CsRbPtCl6 (space group F-43m), at a pressure of 8 GPa; PET-MAD-S 1.6 (machine-learned potential) (remark: without LO-TO splitting); highest phonon wavenumber at q = 0 (without LO–TO splitting) 373 cm⁻¹